Calculated properties

Calculations on NiS2 (Pnnm, orthorhombic) with r2SCAN yield a lattice parameter a of 4.576 Å, a cell length b of 5.583 Å, a c of 3.505 Å, a ρ of 4.555 g/cm3, a mean nearest-neighbor separation of 2.159 Å and a minimum atomic pair distance r_min of 2.074 Å. In the lab, NiS2 (Pa-3) shows a density of 4455 kg/m³.